Simulation summary

[r2SCAN + transition-state theory with a kT/h prefactor] oxygen vacancy (V_O) in the vicinity of the Al2O3/Ge(001) interface, 0.4 Å into the amorphous Al2O3 from interface 1, the upper (001) face of Ge against Al2O3, total charge +1, reaction: H in the O vacancy → the vacancy + H on a nearby anion (remark: one path at one site in one model; an end point may not be fully relaxed; may include a change elsewhere in the stack; not checked against measurements): log10 of the zero-point-corrected forward rate per second (at 125 °C) = -14.5, log10 of the zero-point-corrected forward rate per second (at 400 °C) = -3.1
[r2SCAN with a full core hole] amorphous InGaZnO_x (In/Ga/Zn molar ratio 10/1/1), hydroxyl's O at interstitial H (charge +1) (remark: such values missed their lab check; a learned potential made the glass; some sites aren't minima in HSE06; some sites include a lasting rearrangement of the glass): shift of the onset of the O K-edge absorption (relative to the same atom without the defect, mean over the 4 sites where it's bonded to 2 In) = 2.14 eV, shift of the onset of the O K-edge absorption (relative to the same atom without the defect, mean over the 4 sites where it's bonded to 2 In and 1 Zn) = 2.18 eV, shift of the onset of the O K-edge absorption (relative to the same atom without the defect, mean over the 7 sites where it's bonded to 3 In) = 1.95 eV, shift of the centroid of the O K-edge absorption (relative to the same atom without the defect, mean over 15 sites) = 0.98 eV, shift of the centroid of the O K-edge absorption (relative to the same atom without the defect, lowest of 15 sites) = 0.57 eV, shift of the centroid of the O K-edge absorption (relative to the same atom without the defect, highest of 15 sites) = 1.30 eV
[r²SCAN] amorphous oxide of In and Zn in the atomic ratio 1:3, In atom (neighbours O at 2.03, 2.09, 2.12, 2.24 and 2.26 Å; nearest metal Zn at 3.01 Å; 3.2 Å from the defect) at interstitial H (charge 0; as H on metal; nearest metals Zn at 1.8 Å, Zn at 2.0 Å, In at 2.3 Å, In at 3.0 Å and Zn at 3.1 Å) (remark: a learned potential made the glass; the structure isn't a minimum in HSE06; this method's Ga and In couplings were 30 to 70% too small in two measured radicals; the isotropic part lacks core polarization; this form is never the stable one in HSE06): isotropic ¹¹⁵In hyperfine coupling = -49.2 MHz, principal ¹¹⁵In hyperfine value (smallest in size) = -48.9 MHz, principal ¹¹⁵In hyperfine value (middle in size) = -49.1 MHz, principal ¹¹⁵In hyperfine value (largest in size) = -49.5 MHz
[r²SCAN] Ru [P63/mmc], free-standing 2.35 nm thick (0001) film, 11 atomic layers, 300 K, current along [11-20] (remark: not checked against measurements): ballistic conductance per width (Fermi level shifted by -0.2 eV) = 44.2 G₀/nm, ballistic conductance per width (Fermi level shifted by -0.1 eV) = 44.1 G₀/nm, ballistic conductance per width (Fermi level shifted by +0.1 eV) = 48.7 G₀/nm, ballistic conductance per width (Fermi level shifted by +0.2 eV) = 48.7 G₀/nm
[HSE06 (partly with r2SCAN force constants) + T-matrix and Boltzmann transport] cubic GaAs, Al_Ga, uncharged (remark: the same calculation in r2SCAN missed its lab check): threshold defect concentration (lowering the lattice thermal conductivity at 300 K by 10%) = 6.7e+19 cm⁻³
[r2SCAN-D4//ωB97X-D3(BJ)] gas-phase electron-impact dissociative ionization CF3CF2CH3 + e⁻ → F⁺ + CH3CFCF3 + 2e⁻, parent molecule: 1,1,1,2,2-pentafluoropropane: thermochemical threshold energy at 0 K = 22.43 eV
[r²SCAN] C11b WSi2 (112)[1-10] symmetric tilt grain boundary containing interstitial O, solute at its minimum-energy site, area per solute 0.82 nm²: shortest O-Si distance from the solute = 1.67 Å, shortest O-W distance from the solute = 2.06 Å, Bader charge of the O solute = -1.52 e, Voronoi volume of the O solute = 11.7 Å³
[harmonic transition-state theory on r2SCAN+rVV10//rev-vdW-DF2] step in which adsorbed NH2 and adsorbed O react to give adsorbed NH and adsorbed OH on Al/Ni-terminated NiAl(110) (remark: the same calculation in rev-vdW-DF2 missed its lab check on barriers): log10 of the backward rate constant in s⁻¹ (300 °C, per site at unit coverages) = 5.6
[ωB97M-V/C-PCM//B3LYP-D4] aqueous SiF3-CH2SiH3 + F⁻ reaction (Si-C cleavage, SiC or SiCO cluster model), 3 added explicit waters, c(etchant) = 1 mol/L, associative path instead of the lowest path located (remark: this method missed its lab check; rough, as a constrained structure stands in for a saddle): Gibbs energy barrier at 25 °C (largest rise from the reactants or any minimum reached first) = 126.9 kJ/mol
[RPBE on rescaled r2SCAN geometries] AlRu [Pm-3m], free-standing (110) slab, 0.63 nm thick,, 3 atomic layers thick, top surface covered by an ordered fluorine overlayer at 7.9 atoms nm⁻², T = 300 K, current ∥ [1-10] (remark: not checked against measurements): ballistic conductance per width = 5.33 G₀/nm, ballistic conductance per cross-sectional area = 0.645 ×10¹⁵ S/m², ratio to the bulk's ballistic conductance per area = 0.486, ratio to the bulk's conductivity (at the same constant relaxation time) = 0.262, ratio to the clean film's ballistic conductance (along the same crystal direction) = 0.737
[harmonic transition-state theory on rev-vdW-DF2] reaction MoH2Cp2* → MoH2(Cp)* + (Cp)* on Mo(110) precovered with 11.4 H per nm², supercell area of 1.75 nm² (remark: this method missed its lab check on clean surfaces' barriers; may be too fast, as any rise to the separated fragments isn't counted): log10 of the reaction probability per collision from the gas (300 °C, if the layer doesn't block it) = 0.0
[transition-state theory on HSE06-D3(BJ)//r2SCAN+rVV10] Si(100)-(2×1), with one H on each dimer atom, carrying the product of MoO2Br2 → MoOBr2(H)* + O* (with what it took from the surface in brackets), reaction MoHOBr2* + H2 → MoH2OBr* + HBr, 10 Pa gas pressure, 1.18 nm² cell (remark: not checked against measurements): log10 of the net rate per site in s⁻¹, ignoring competing reactions (150 °C) = -5.9, log10 of the net rate per site in s⁻¹, ignoring competing reactions (250 °C) = -4.3, log10 of the net rate per site in s⁻¹, ignoring competing reactions (350 °C) = -3.2, log10 of the net rate per site in s⁻¹, ignoring competing reactions (450 °C) = -2.4
[HSE06 ΔSCF on r2SCAN geometries] bixbyite In2O3 [Ia-3], nearest-neighbor V_In–Hf_In pair, charge -2, on the In site with 6 O at 2.18 Å and the In site with 6 O at 2.13 to 2.23 Å, atom: Hf with 6 O at 1.97 to 2.24 Å, part of the defect (remark: such values missed their lab check, which had only other elements; the frozen core may make Hf's shifts 10 to 20% too large): core-level Hf 4f binding-energy shift (relative to Hf on In's site at charge +1) = -1.37 eV
[r²SCAN] low-density amorphous InGaZnO4 (5.24 g/cm³), Ga atom (bonded to 4 O at 1.81 to 1.89 Å) (the lower in coupling of 2 such), quenched, defect-free, sample ID 2 (remark: such values missed their lab check; a learned potential made the glass): quadrupole coupling C_Q of ⁷¹Ga = -9.0 MHz, field-gradient asymmetry η = 0.89
[r2SCAN-D4//ωB97X-D3(BJ)] gaseous Hf(OH)4, name: tetrahydroxohafnium (remark: not checked against measurements): vertical ionization energy = 10.05 eV, adiabatic ionization energy = 10.09 eV
[r2SCAN+rVV10] amorphous Si3N4 with 4.3×10¹⁴ cm⁻² NH2 and 4.3×10¹⁴ cm⁻² NH, reaction N-H* + Hf(NMe2)4 → N-Hf(NMe2)3* + HNMe2 (Hf(NMe2)4 = tetrakis(dimethylamido)hafnium) at a full inhibitor layer of butanoic acid (bound by nPrCOOH + NH2* → C4H7O2* + NH3; 4.3 per nm²), surface cell area 1.16 nm² (remark: not checked against measurements; from a constrained structure, not a true saddle; its edge-sharing tetrahedra may be unusually reactive; one patch of a glass that a learned potential made; the slab has a lower form): transition-state energy (relative to the separated reactants) = 4.07 eV, activation barrier (from the adsorbed state) = 4.81 eV, shift of the transition-state energy by the inhibitor (inhibited less uninhibited surface, each at its best site) = 4.98 eV